DFT results

Task: estimate the PBEsol on HSE06 geometries result for Al on Ga's site next to N on O's site in InGaZnO4 in P2/m (Ga and Zn ordered in rows, charge +2, spin 1/2, on the O site with 2 Ga and 2 Zn at a mean 1.99 Å, about Cs symmetry, nucleus: In with 6 O at 2.13 to 2.23 Å, 3.02 Å from the atom with the most spin).
Answer: NQCC of ¹¹⁵In 145 MHz and N↑ − N↓ in the atom's Voronoi cell 0.000 electrons

Task: estimate the DD-PBE0 on HSE06 geometries result for Zn on In's site next to interstitial H in bixbyite In2O3 in Ia-3 (charge +1, spin 1/2, on the In site with 6 O at a mean 2.19 Å, about C1 symmetry, nucleus: In with 6 O at 2.12 to 2.27 Å, 2.27 Å from the atom with the most spin).
Answer: NQCC of ¹¹⁵In 189 MHz and N↑ − N↓ in the atom's Voronoi cell -0.005 electrons